DFT results

Crystal, Space group, Case, expt., Method, Remark, Effective mass of electrons [m_0]
Lu2TaNbO8, P2, "+2.4% biaxial strain in the (010) plane, other dimensions held", -, DFT (PBE), doubtful, 2.62
K2Sn2PSb, P3m1, -, -, DFT (PBEsol), doubtful: the gap is so narrow that the bands may be inverted, 0.52
Al1 In1 O3, "R3m, #160", fixed GaAlO3 cell, -, DFT-LDA, -, 0.18
I1 Li1 O6 Pb2, "Fm-3m, #225", "biaxial ε_∥ = +1.5%, (111) plane", -, DFT (PBE), -, 0.87
SnGeSi2O8, Pm, +0.8% uniaxial strain along [001], -, DFT (r2SCAN), -, 0.36
Mg5Zn2S7, Immm, -, -, DFT (PBEsol), -, 0.48
Ge1 In2 O7 Sn1, "Cm, #8", -, -, DFT (PBE), -, 0.21
6H-SiC, P63mc, +1.6% biaxial strain in the (0001) plane, "unstrained SiC (6H, P63mc): electron mass 0.69 m_e", GFN1-xTB (tight binding), -, 0.62